Formula, Space group, System, Functional, Remark, Result
amorphous InGaZnO4 of low density (5.24 g/cm³), -, "In atom (with a share of the trapped electrons; neighbours O at 2.16, 2.18 and 2.19 Å; nearest metal Ga at 3.07 Å; 2.86 Å from the defect) at interstitial H (charge -1; as a hydroxyl; nearest metals Zn at 2.4 Å, In at 2.7 Å, Zn at 2.8 Å, In at 2.9 Å and In at 2.9 Å)", HSE06 ΔSCF on r²SCAN geometries, "not checked against measurements; a learned potential made the glass; it may ionize in a larger cell; metals trap two of the electrons, and in HSE06 such forms are almost never as stable as charge +1; without the cell's charged background, about 0.2 eV higher per unit of positive charge", indium 3d core-level binding energy minus its mean value in the film without defects -1.51 eV
amorphous InGaZnO_x (In/Ga/Zn molar ratio 10/1/1), -, "In atom (with a share of the trapped electrons; neighbours O at 2.07, 2.08 and 2.20 Å; nearest metal Zn at 3.06 Å; 2.7 Å from the defect) at interstitial H (charge -1; as a hydroxyl; nearest metals In at 2.6 Å, In at 2.6 Å, In at 2.6 Å, In at 2.7 Å and In at 3.4 Å)", r²SCAN ΔSCF, "not checked against measurements; a learned potential made the glass; it may ionize in a larger cell; metals trap two of the electrons, and in HSE06 such forms are almost never as stable as charge +1; without the cell's charged background, about 0.2 eV higher per unit of positive charge", indium 3d core-level binding energy minus its mean value in the film without defects -0.74 eV
bixbyite In2O3, Ia-3, "F on O's site, charge +1, atom: In with 5 O at 2.12 to 2.17 Å and 1 F at 2.29 Å, 2.3 Å from the defect", HSE06 ΔSCF on r²SCAN geometries, "such values missed their lab check, which had only other elements", In 3d binding energy shift with respect to the corresponding site in the pristine bulk 0.66 eV; In 3d XPS chemical shift vs. the mean of all indium sites in the defect-free crystal 0.62 eV
amorphous InGaZnO_x (In/Ga/Zn molar ratio 2/1/1), -, "In atom (with a share of the trapped electrons; neighbours O at 2.09, 2.31, 2.34, 2.48 and 2.59 Å; nearest metal In at 3.18 Å; 1.75 Å from the defect) at an O vacancy (charge 0; the missing O was bonded to 2 In and 1 Ga; nearest metals In at 1.6 Å, In at 1.8 Å, In at 2.7 Å, Ga at 2.8 Å and Ga at 3.4 Å)", HSE06 ΔSCF on r²SCAN geometries, not checked against measurements; a learned potential made the glass, indium 3d core-level binding energy minus its mean value in the film without defects -0.07 eV
amorphous InGaZnO_x (In/Ga/Zn molar ratio 4/2/3), -, "In atom (neighbours O at 2.06, 2.09, 2.09 and 2.13 Å; nearest metal Zn at 3.20 Å; 2.48 Å from the defect) at an O vacancy (charge +2; the missing O was bonded to 1 In, 1 Ga and 1 Zn; nearest metals Zn at 2.1 Å, Ga at 2.4 Å, In at 2.5 Å, In at 3.0 Å and Zn at 3.0 Å)", r²SCAN ΔSCF, "not checked against measurements; a learned potential made the glass; without the cell's charged background, about 0.2 eV higher per unit of positive charge", indium 3d core-level binding energy minus its mean value in the film without defects 0.55 eV